First-principles data

1T-TaS2 (space group P-3m1) | r²SCAN (remark: doubtful: it includes the strain energy of another functional's geometry) | formation energy: -1.18 eV/atom; vs measured: TaS2 (phase not stated): formation enthalpy -1.223 eV/atom (298.15 K)
BN (space group P-6m2), sheet, 1 layer | rev-vdW-DF2 | formation energy: -1.30 eV/atom
Ag9Ga2Sn (space group #164) | GGA-PBEsol | formation energy: -0.02 eV/atom
SnSi4Ge5 (space group Cm) | r²SCAN (remark: doubtful: it includes the strain energy of another functional's geometry) | formation energy: 0.05 eV/atom
Ta3V3AsP5 (space group #8) | GGA-PBE (remark: doubtful: it includes the strain energy of another functional's geometry) | formation energy: -0.81 eV/atom
SnSi2C3 (space group #44), two-dimensional crystal, layer number N = 1 | rev-vdW-DF2 | formation energy: 0.60 eV/atom
Cd3CoSeS3 (space group #38) | GGA-PBE | formation energy: -0.43 eV/atom
PdPtS2 (space group #98) | DFT-LDA | formation energy: -0.52 eV/atom
Na2PdF4 (space group #14) | vdW-DF-C09 | formation energy: -2.27 eV/atom
FeW3Co2Ni2 (space group #35) | MACE-MPA-0 (machine-learned potential) | formation energy: 0.05 eV/atom
ZnMnTe2 (space group P312) | GGA-PBE (remark: not the ground state) | formation energy: -0.12 eV/atom
W2Pt4NiSi5 (space group Pm) | AM05 (remark: doubtful: it includes the strain energy of another functional's geometry) | formation energy: -0.46 eV/atom